DFT results

We ran PBEsol on NaSnS2 [R-3m] and found that its cell parameter a is 3.849 Å, its c-axis lattice parameter is 20.27 Å, its ρ is 3.941 g/cm³ and its avg. NN distance r_NN is 2.752 Å. Experimentally, it has a = 3.69 Å. When ordered Hf0.375Ti0.625N [P2/m] is calculated with r2SCAN, the cell parameter a is 5.351 Å, the lattice constant b is 3.088 Å, the c-axis lattice parameter is 10.16 Å, the ρ is 8.903 g/cm³, the avg. NN distance r_NN is 2.150 Å and the β (conventional cell) is 99.94 deg. We ran PBE+U on Eu5Zn2Ga7 [Cmcm] and found that its cell parameter a is 4.644 Å, its lattice constant b is 11.02 Å and its c-axis lattice parameter is 26.35 Å. We ran PBE on TaNbS5 [I4mm] and found that its cell parameter a is 6.498 Å, its c-axis lattice parameter is 11.43 Å, its ρ is 2.988 g/cm³ and its avg. NN distance r_NN is 2.331 Å.